| Crystal | Symmetry | Functional | Remark | E_form [eV per atom] |
|---|---|---|---|---|
| Ca2Se5Zn3 | R3m, rhombohedral | DFT-r2SCAN | - | -1.23 |
| SnTeZr | P4/nmm, tetragonal | DFT (LDA) | doubtful: it includes the strain energy of another functional's geometry | -0.79 |
| HfZr2S4Se2 | P-3m1 | DFT-r2SCAN | doubtful: it includes the strain energy of another functional's geometry | -1.73 |
| CuSiZr | P-6m2, hexagonal | rev-vdW-DF2 | - | -0.62 |
| BrK2NaO | P4/mmm, tetragonal | GAM | - | -1.25 |
| AuAlS2 | Pccm | rev-vdW-DF2 | - | -0.78 |
| Pb6SnSe7 | R-3m | DFT-HSE06 | - | -0.58 |
| YPtP | P-6m2 | r2SCAN+SOC | - | -1.52 |
| Br3CsPb | I4/mcm, tetragonal | DFT-HSE06 | - | -1.46 |
| Mo3Zn | Pm-3n, cubic | AM05 | - | 0.02 |
| LiO8 | C2/m, monoclinic | r2SCAN+D3(BJ) | - | -0.23 |
| O6Sr2TiZr | Pm, monoclinic | DFT-r2SCAN | - | -3.40 |
| Bi3Cs3SSe3Te2 | Cm, monoclinic | DFT-PBEsol | - | -0.72 |
| Hf4PdZn | Cmmm, orthorhombic | AM05 | doubtful: it includes the strain energy of another functional's geometry | -0.35 |
| Ba2PdSe | R-3m, rhombohedral | DFT (LDA) | doubtful: it includes the strain energy of another functional's geometry | -1.14 |
| TiRuRhAl | F-43m | RPA@r2SCAN | - | -0.98 |